Simulation summary

hydroxylated rutile SnO2(110) with terminal OH groups at 4.7 per nm² and bridging OH groups at 4.7 per nm², In atom (in CH4InO; bonded to O and C, and to 2 O of the surface) of the adsorbed product of the step O-InMe2* + H2O → O-InMe(OH)* + CH4 (earlier: InMe3 binds at O-H and loses Me as CH4), coverage 0.78 per nm²
functional: HSE06 ΔSCF on r2SCAN+rVV10 geometries
remark: its lab check passed, but had no case like this; its calibration, in a metal, may not carry over; the product may have lower forms
In 3d5/2 BE (vs. E_vac of the adsorbate-free surface, one-point calibration to experiment): 450.72 eV

a bilayer of ZrSSe (S-Zr-Se from the bottom) midway between AbC AcB and AbC BaC stacking, sites lettered from the bottom, anions in capitals
functional: optB86b-vdW
remark: not checked against measurements; sensitive to the choice of valence shells
stacking energy with respect to AbC AcB: 10.45 meV per unit cell
vertical separation between the closest atomic planes of neighboring layers: 3.126 Å

corundum (aluminum oxide), platinum at an interstitial site, net spin 1 μB at charge +3 and 0 μB at charge +2
functional: DD-r2SCAN
remark: the same atoms are lower as another defect
mass-weighted structural difference ΔQ = (Σ m_i ΔR_i²)^½ between charge states +3 and +2: 2.07 amu^½ Å
largest atomic displacement between the +3 and +2 charge states: 0.20 Å

transition state in the aqueous oxidation of the Ge-Ge bond of GeH2(GeH3)-GeH3 (a cluster model of germanium) by H2O2 with F⁻, 3 further explicit waters, etchant at 1 mol/L, its parts already together, one-step oxidation; at this point: 2 Ge-O bonds form, Ge-Ge breaks, O-O breaks and H transfer
functional: B3LYP-D4/C-PCM
Ge–Ge distance to the leaving group: 2.540 Å
absolute value of the imaginary frequency: 542 cm-1
Ge-O distance (forming bond): 2.554 Å
attack angle relative to the bond to the leaving group: 50 °

Nb(110) slab, initially bare, with I surface coverage of 9.8 atoms per square nanometre, 0.92 nm² cell
functional: r2SCAN+rVV10
remark: a rebuilt layer, which a real surface needn't reach; from a provisional projection
ICOHP_avg,before of retained Nb–Nb back bonds for surface Nb that ends up bonded to 1 added I: -2.03 eV
bond-averaged ICOHP for intact back bonds from surface Nb with 1 added I to neighboring Nb, after modification: -1.97 eV

Mn-for-Ru substitution at the Σ7 [-111] (321) symmetrical tilt GB of RuAl (CsCl prototype), 1.0 solute atoms per nm²
functional: PBEsol
remark: not checked against measurements
minimum E_seg with respect to an equivalent bulk RuAl site (negative if bound): -0.26 eV

gas-phase oxidative addition Rh(MeCp) + SiH4 → RhH(MeCp)(SiH3)
functional: CCSD(T)//ωB97X-D3(BJ)
remark: the same calculation in ωB97M-V missed its lab check on transition metals' reaction enthalpies; a species has a lower isomer
ΔH_rxn at 298 K: -190.2 kJ mol⁻¹

polar orthorhombic (Pca21) HfO2 with Y on 6.25% of the cation sites and P on 6.25% of the cation sites, stress-free, one quasi-random Hf28Y2P2O64 cell
functional: r2SCAN
ε_r^S (static, mean): 26.0
ε_11^S (static, a = long axis): 20.3
static dielectric constant along b at fixed strain: 26.1
static dielectric constant along the polar c axis at fixed strain: 31.6